Computed values

formula, case, method, remark, resistance–area product (RA) [fΩ m²], mean electron reflectance for upward incidence from the lower Mo [%], average reflection probability R for electrons incident from the upper W side [%], area-normalized Landauer conductance [×10¹⁵ S/m²]
bcc Mo(110) / one sheet of graphene / bcc W(110) junction, "bottom to top, 8:11:8 surface-cell match, max strain 2.3%, close-packed rows of each layer rotated 11° then 11° from the layer below, zigzag rows for the sheet", PBEsol + Landauer transport, the same calculation in r2SCAN missed its lab check on sharp joins of pure metals; an idealized interface; a layer is distorted or partly rebuilt, 2.02, 72.0, 63.1, 0.3341